formula & system & theory & remark & computed band gap (counting any defect levels) [eV] \\
\hline
monoclinic (P21/c) ZrO2 with Ge on 6.25% of the cation sites & stress-free, one quasi-random Zr30Ge2O64 cell & HSE06 on r2SCAN+rVV10 geometries & not checked against measurements & 5.2 \\
Ti-doped m-Hf0.5Zr0.5O2 (P21/c), 6.25 cat% Ti & 0 GPa, Hf15Zr15Ti2O64 quasirandom supercell, single configuration & r2SCAN+rVV10 & not checked against measurements & 3.4 \\